Computed values

formula & system & functional & result \\
\hline
rearranged form of bare monoclinic HfO2(001), then modified (O replaced by 2 F: 8.5 per nm²) & recoil ejection of F from the surface, kick along the outward normal to the F atom, which has 3 F-Hf bonds to the surface and lies 2.54 Å below the highest atom, 1.06 nm² cell at 0 K, one trajectory after a recoil of 16.88 eV & r2SCAN molecular dynamics & force pulling the F back (at 45.11 fs) 1.13 eV/Å; force pulling the F back (at 58.26 fs) 0.62 eV/Å; force pulling the F back (at 72.76 fs) 0.23 eV/Å; force pulling the F back (at 88.09 fs) 0.10 eV/Å \\
fluorinated anatase TiO2(001), with 4.7 terminal F per nm² & recoil ejection of F from the surface, kick along the outward normal to the F atom, which has 1 F-Ti bond to the surface and is outermost, 1.28 nm² cell at 0 K, one trajectory after a recoil of 7.188 eV & r2SCAN molecular dynamics & force pulling the F back (at 6.54 fs) 3.76 eV/Å; force pulling the F back (at 14.17 fs) 3.19 eV/Å; force pulling the F back (at 23.44 fs) 2.20 eV/Å; force pulling the F back (at 32.68 fs) 1.36 eV/Å; force pulling the F back (at 47.93 fs) 0.66 eV/Å; force pulling the F back (at 62.62 fs) 0.37 eV/Å \\
rearranged form of fluorinated wurtzite ZnO(10-10), with F & recoil ejection of F from the surface, kick along the outward normal to the F atom, which has 3 F-Zn bonds to the surface and lies 1.93 Å below the highest atom, 1.34 nm² cell at 0 K, one trajectory after a recoil of 7.238 eV & r2SCAN molecular dynamics & force pulling the F back (at 6.35 fs) 1.56 eV/Å; force pulling the F back (at 13.07 fs) 2.57 eV/Å; force pulling the F back (at 19.28 fs) 2.72 eV/Å; force pulling the F back (at 27.92 fs) 2.35 eV/Å; force pulling the F back (at 38.43 fs) 1.80 eV/Å; force pulling the F back (at 49.03 fs) 1.04 eV/Å \\